Computed values

According to BEEF-vdW, Ga3AlPSb3 (P3m1) has a calculated band-gap energy of 0.00 eV.

At the HSE06 hybrid DFT level, YSn2 (No. 70) shows a calculated band-gap energy of 0.00 eV.